| formula | symmetry | theory | result |
|---|---|---|---|
| monoclinic MnFe₃B₄ | Pm, monoclinic | r2SCAN | single-crystal elastic constant C46 0.4 GPa |
| Mg5Sb4 | Cmce | r2SCAN | Sb 5s PDOS per atom integrated over occupied states 1.8; band center ε_5s − E_F of occupied Sb states -9.50 eV; Sb 5p PDOS per atom integrated over occupied states 4.6; band center ε_5p − E_F of occupied Sb states -2.80 eV |
| monoclinic Cs₂Ag₂NpTe₄ | C2/m, monoclinic | r2SCAN+rVV10 shifted to the HSE06 gap | calculated onset–gap separation (E_onset − E_gap) 0.41 eV; direct-transition absorption onset at α = 10 × 10⁴ cm⁻¹ 1.72 eV; direct contribution to the absorption coefficient at 589 nm 9.6 per μm; ideal solar conversion efficiency of a 0.5 micron thick PV cell without phonon-assisted absorption 17.9 % |
| Tl3HoSb2S6 | C2/m | r2SCAN+rVV10 | Ho–S nearest-neighbor distance 2.73 Å; Sb–S nearest-neighbor distance 2.75 Å; Tl–S nearest-neighbor distance 3.17 Å |